{"compound": "cleavage of the Ge–O bond by H2O2 (O–O bond retained) in water for the GeCl3-OGeH3 cluster model of GeO2", "system": "microsolvated by 3 extra waters, 1 mol/L etchant, associative route", "method": "ωB97M-V/C-PCM//B3LYP-D4", "remark": "this method missed its lab check; the change with temperature is unreliable", "decadic logarithm of the Eyring–Polanyi rate per bond in s⁻¹ at 80 °C with etchant at 1 mol dm⁻³": 2.2}
{"compound": "gas-phase reaction [BeCl2]2 → 2 BeCl2", "method": "CCSD(T)//PBE0-D3(BJ)", "remark": "not checked against measurements", "enthalpy change of dissociation at 298 K [kJ mol⁻¹]": 103.0}